Computed values

crystal  space group  case  theory  remark  result
silicon dioxide (SiO2)  No. 152  trigonal α-quartz lattice, stretched along [0001], other strains unconstrained  RPBE  past the first instability in r2SCAN  σ_true at 47.5% tensile strain 48.5 GPa
gallium(III) arsenide (GaAs)  No. 216  under [100] uniaxial tensile stress  r²SCAN  -  σ_true at 15% tensile strain 13.8 GPa; σ_true at 17.5% tensile strain 15.8 GPa; σ_true at 20% tensile strain 17.4 GPa; σ_true at 22.5% tensile strain 18.8 GPa; σ_true at 25% tensile strain 19.7 GPa; σ_true at 27.5% tensile strain 20.4 GPa
germanium (Ge)  No. 227  under [110] uniaxial tensile stress  r²SCAN  -  σ_true at 15% tensile strain 12.3 GPa; σ_true at 17.5% tensile strain 13.1 GPa; σ_true at 20% tensile strain 13.3 GPa; σ_true at 22.5% tensile strain 13.3 GPa; σ_true at 25% tensile strain 13.4 GPa; σ_true at 27.5% tensile strain 13.3 GPa
cobalt disilicide (CoSi2)  No. 225  fluorite phase, relaxed tensile test along [100], constant confining pressure of 4 GPa, σ and ε referenced to the hydrostatically compressed crystal  PBEsol  past the first instability in r2SCAN  σ_true at 15% tensile strain 17.0 GPa; σ_true at 17.5% tensile strain 19.2 GPa; σ_true at 20% tensile strain 21.8 GPa; σ_true at 22.5% tensile strain 24.9 GPa; σ_true at 25% tensile strain 27.9 GPa; σ_true at 27.5% tensile strain 30.7 GPa
WSi2  I4/mmm  C11b structure, under a constant hydrostatic tension of 2 GPa, in tension along [001], other stresses relaxed, stress and strain counted from the hydrostatic state  RPBE  past the first instability in r2SCAN  σ_true at 10% tensile strain 28.5 GPa; σ_true at 12.5% tensile strain 30.8 GPa; σ_true at 15% tensile strain 31.9 GPa; σ_true at 17.5% tensile strain 32.3 GPa; σ_true at 20% tensile strain 31.5 GPa; σ_true at 22.5% tensile strain 30.4 GPa
tungsten monocarbide (WC)  No. 187  WC-type phase, stretched in the [10-10] direction under uniaxial stress conditions  PBEsol  -  σ_true at 15% tensile strain 68.4 GPa; σ_true at 17.5% tensile strain 74.0 GPa; σ_true at 20% tensile strain 77.7 GPa; σ_true at 22.5% tensile strain 79.3 GPa; σ_true at 25% tensile strain 79.3 GPa; σ_true at 27.5% tensile strain 77.0 GPa
indium(III) phosphide (InP)  No. 216  under [111] uniaxial tensile stress  RPBE  -  σ_true at 15% tensile strain 9.29 GPa; σ_true at 16.2% tensile strain 9.16 GPa; σ_true at 17.5% tensile strain 8.83 GPa
AlN  P63mc  ordered alloy with Si on 1 of 8 N sites, wurtzite structure, neutral Al8N7Si cell of symmetry P3m1, in tension along [0001], other stresses relaxed  PBEsol  -  σ_true at 10.8% tensile strain 24.8 GPa; σ_true at 11.2% tensile strain 24.9 GPa; σ_true at 11.6% tensile strain 24.3 GPa
moly disilicide (MoSi2)  No. 139  C11b-type, [001] tensile loading, transverse and shear stresses relaxed  r²SCAN  -  σ_true at 1% tensile strain 4.86 GPa; σ_true at 2.5% tensile strain 11.4 GPa; σ_true at 5% tensile strain 20.6 GPa; σ_true at 7.5% tensile strain 27.4 GPa
aluminium (Al)  No. 225  under [110] uniaxial tensile stress  RPBE  -  σ_true at 15% tensile strain 4.50 GPa; σ_true at 16.2% tensile strain 4.44 GPa; σ_true at 17.5% tensile strain 4.31 GPa
titanium mononitride (TiN)  No. 225  under [110] uniaxial tensile stress  PBEsol  past the first instability in r2SCAN  σ_true at 15% tensile strain 46.7 GPa; σ_true at 17.5% tensile strain 50.2 GPa; σ_true at 20% tensile strain 52.9 GPa; σ_true at 22.5% tensile strain 54.7 GPa; σ_true at 25% tensile strain 56.2 GPa; σ_true at 27.5% tensile strain 57.4 GPa
gallium(III) nitride (GaN)  No. 186  ordered alloy with In on 1 of 4 Ga sites, wurtzite phase, neutral Ga3InN4 cell with P3m1 symmetry, In ordered in complete (0001) layers, under uniaxial tensile stress along [0001]  RPBE  -  σ_true at 13.2% tensile strain 24.2 GPa; σ_true at 13.8% tensile strain 24.1 GPa; σ_true at 14.4% tensile strain 23.9 GPa; σ_true at 15% tensile strain 23.2 GPa
Si  Fd-3m  under a constant hydrostatic pressure of 8 GPa, in tension along [111], other stresses relaxed, stress and strain counted from the hydrostatic state  PBEsol  -  σ_true at 15% tensile strain 24.5 GPa; σ_true at 17.5% tensile strain 26.4 GPa; σ_true at 19.2% tensile strain 26.8 GPa; σ_true at 20% tensile strain 26.8 GPa; σ_true at 21.2% tensile strain 26.2 GPa; σ_true at 21.9% tensile strain 25.8 GPa
Rh  Fm-3m  in tension along [110], other stresses relaxed  r²SCAN  -  σ_true at 1% tensile strain 4.08 GPa; σ_true at 2.5% tensile strain 9.36 GPa; σ_true at 5% tensile strain 15.8 GPa; σ_true at 7.5% tensile strain 19.1 GPa; σ_true at 8.8% tensile strain 19.7 GPa; σ_true at 10% tensile strain 19.8 GPa
iridium (Ir)  No. 225  uniaxial tension along [111] superimposed on a constant hydrostatic pressure of 4 GPa, other stress components relaxed, stress and strain relative to the hydrostatic state  r²SCAN  -  σ_true at 1% tensile strain 6.75 GPa; σ_true at 2.5% tensile strain 15.9 GPa; σ_true at 5% tensile strain 28.9 GPa; σ_true at 7.5% tensile strain 39.2 GPa
nickel monosilicide (NiSi)  No. 62  MnP-type, b < a < c, uniaxial tension along [110], all other stress components relaxed  RPBE  not well converged with the k-mesh, so an early peak may not be real  σ_true at 17.5% tensile strain 17.0 GPa; σ_true at 20% tensile strain 16.1 GPa
NiAl  Pm-3m  in tension along [111], other stresses relaxed  RPBE  past the first instability in r2SCAN  σ_true at 15% tensile strain 19.0 GPa; σ_true at 17.5% tensile strain 19.5 GPa; σ_true at 20% tensile strain 19.9 GPa; σ_true at 22.5% tensile strain 20.0 GPa; σ_true at 25% tensile strain 20.1 GPa; σ_true at 27.5% tensile strain 19.9 GPa
tantalum metal (Ta)  No. 229  under [221] uniaxial tensile stress  RPBE  -  σ_true at 15% tensile strain 16.3 GPa; σ_true at 17.5% tensile strain 18.3 GPa; σ_true at 20% tensile strain 20.3 GPa
tantalum mononitride (TaN)  No. 187  WC-type phase, uniaxially strained normal to (0001), no Poisson relaxation  RPBE  past the first instability in r2SCAN  σ_true at 15% tensile strain 75.9 GPa; σ_true at 18% tensile strain 84.0 GPa; σ_true at 21% tensile strain 90.4 GPa; σ_true at 24% tensile strain 95.4 GPa; σ_true at 27% tensile strain 98.9 GPa; σ_true at 30% tensile strain 101.2 GPa
carbon (C)  No. 227  uniaxial tension along [100] superimposed on a constant hydrostatic tensile stress of 2 GPa, other stress components relaxed, stress and strain relative to the hydrostatic state  r²SCAN  -  σ_true at 30% tensile strain 202.0 GPa; σ_true at 32.5% tensile strain 206.4 GPa; σ_true at 35% tensile strain 208.9 GPa; σ_true at 37.5% tensile strain 209.5 GPa; σ_true at 40% tensile strain 207.3 GPa; σ_true at 42.5% tensile strain 203.4 GPa